DFT results

Compound & System & Functional & Remark & Lowest resonant phonon-scattering frequency (sharp or broad, from the scattering phase shifts) [THz] \\
\hline
4H-silicon carbide & substitutional Y on the C site (YC), 4H phase, k site of the C sublattice, net charge +3, off-center relaxation of Y to a vacancy–interstitial-type geometry & r²SCAN + T-matrix & not checked against measurements; the defect's scattering is probably a little low; a charged defect's resonance can depend on the cell's size & 3.9 \\